First-principles data

When In3GaAlP2As3 (#8) is calculated with DFT-LDA, the cell volume per atom is 24.2 Å^3/atom.
We ran PBE+D3(BJ) on MoSSe (#187) (uniaxially strained by -0.8% along [1-100]) and found that its ⟨ε⊥⟩ is 0.147 %.